First-principles data

According to r²SCAN, a (110) slab of monoclinic SnMn$_{2}$Sr$_{2}$O$_{8}$ [C2/m] (10.4 Å thick film) has an ionization potential of 4.7 eV.
According to HSEsol, a neutral missing S atom (site 4 of 5) in a sheet of Mo$_{3}$S$_{5}$Te (27 atoms per supercell) (remark: doubtful) has an ionization potential of 5.7 eV.
According to SCAN+rVV10, a (010) slab of orthorhombic TlAg$_{2}$AsS$_{4}$ [I222] (10.2 Å thick film) has an ionization potential of 5.4 eV.
According to HSE06, the (101) surface of MgGa2Te4 [I-42m] (21.4 Å film) has an ionization potential of 5.9 eV.
At the r²SCAN level, a (11$\bar{2}$0) slab of hexagonal LuLaO$_{3}$ [P6$_{3}$/mmc] (3.8 Å thick film) shows an ionization potential of 5.0 eV.
According to HSE06, the (010) surface of BeHg4Te5 [Cm] (8.9 Å film) has an ionization potential of 5.4 eV.
According to MS2, a free-standing 2D crystal of trigonal ordered GaTe$_{0.5}$Se$_{0.5}$ [P3m1] (3L) (remark: doubtful: the run may have ended in a false, metastable or unconverged electronic or spin state) has an ionization potential of 4.8 eV.
At the optB88-vdW level, a free-standing 2D crystal of monoclinic Sn$_{2}$Pt$_{3}$SeS$_{9}$ [Cm] (1 layer thick) (remark: doubtful) shows an ionization potential of 5.9 eV.
According to LDA, the (100) surface of SrAl2Te4 [I422] (16.4 Å film) has an ionization potential of 5.7 eV.
At the rVV10 level, a sheet of H3CdSI3 [P1] (1 layer) (remark: doubtful) shows an ionization potential of 5.9 eV.
At the r²SCAN level, a (11$\bar{2}$0) slab of rhombohedral ordered Hg$_{0.5}$Zn$_{0.5}$S$_{0.5}$Se$_{0.5}$ [R3m] (6.0 Å thick film) shows an ionization potential of 5.9 eV.
At the r2SCAN+D3(BJ) level, a sheet of Sb2S3 [P21/m] (1 layer) shows an ionization potential of 5.2 eV.
According to r²SCAN, a (100) slab of orthorhombic SrO$_{2}$ [Cmcm] (5.2 Å thick film) has an ionization potential of 4.2 eV.
According to rVV10, a free-standing 2D crystal of trigonal GeBiTe$_{3}$ [P$\bar{3}$1m] (3L) has an ionization potential of 5.1 eV.
At the HSE06 level, the (010) surface of Ca2HfPbO6 [P21/c] (5.8 Å film) shows an ionization potential of 6.5 eV.
According to TASK, a (010) slab of orthorhombic PtY$_{2}$Si [Amm2] (4.0 Å thick film) has an ionization potential of 1.3 eV.
According to vdW-DF3-opt1, the (100) surface of MgSeO4 [I-4] (8.1 Å film) has an ionization potential of 8.9 eV.
At the r2SCAN+D3(BJ)-ATM level, a (100) slab of tetragonal IrCs$_{2}$ClBr$_{5}$ [I4mm] (14.7 Å thick film) shows an ionization potential of 6.1 eV.
At the HISS+SOC level, the (001) surface of ScIrO4 [P21/c] (10.6 Å film) shows an ionization potential of 7.1 eV.
According to HSE06+D3, a sheet of Hf5SSe8Te [Cm] (2 layers) has an ionization potential of 5.9 eV.
According to SCAN, a (11$\bar{2}$0) slab of trigonal Ca$_{2}$TeCl$_{2}$ [P$\bar{3}$m1] (9.0 Å thick film) has an ionization potential of 4.9 eV.
According to rev-vdW-DF2, a (100) slab of tetragonal MgC$_{2}$ [P4$_{2}$/mnm] (15.7 Å thick film) has an ionization potential of 6.4 eV.
At the PBEsol level, a (101) slab of tetragonal Hg$_{2}$SiTe$_{4}$ [I$\bar{4}$2m] (16.7 Å thick film) shows an ionization potential of 5.2 eV.
At the HISS+SOC level, a free-standing 2D crystal of monoclinic ordered Hf$_{0.5}$Zr$_{0.5}$S$_{2}$ [C2/c] (2L) shows an ionization potential of 7.4 eV.